First-principles data

gas-phase dissociative electron attachment e⁻ + Nb(NtBu)Cl3 → Nb(NtBu)Cl2⁻ + Cl
functional: PBE0-D3(BJ)//ωB97X-D3(BJ)
remark: not checked against measurements; a ground state's spin is unsure
thermodynamic energy threshold E$_{thr}$ at 0 K: 2.93 eV

gas-phase dissociative electron attachment e⁻ + TiCl3(SMe) → TiCl3⁻ + SMe
functional: ωB97M-V//ωB97X-D3(BJ)
remark: not checked against measurements; unsure, as CCSD(T) disagrees
thermodynamic energy threshold E$_{thr}$ at 0 K: 0.25 eV

electron-impact cracking of GeBr$_{3}$I gas to GeBr$_{2}$I⁺ + Br + 2e⁻
functional: ωB97M-V//ωB97X-D3(BJ)
remark: not checked against measurements
thermodynamic energy threshold E$_{thr}$ at 0 K: 10.88 eV

electron-impact cracking of CuCl(CO) gas to Cu(CO)⁺ + Cl + 2e⁻
functional: r2SCAN-D4//ωB97X-D3(BJ)
remark: not checked against measurements
thermodynamic energy threshold E$_{thr}$ at 0 K: 12.15 eV